DFT results

formula, space group, case, functional, result
Zr2VAlN2, Imm2, on the lattice of Ti2VAlN2, r²SCAN, average nearest-neighbor distance 2.001 Å; mean distance between the zirconium site and the 3 closest atoms 2.079 Å
Sc2In2Ga3N7, #160, fixed Sc2In2Al3N7 cell, r²SCAN, average nearest-neighbor distance 2.161 Å; mean distance between the gallium site and the 6 closest atoms 2.127 Å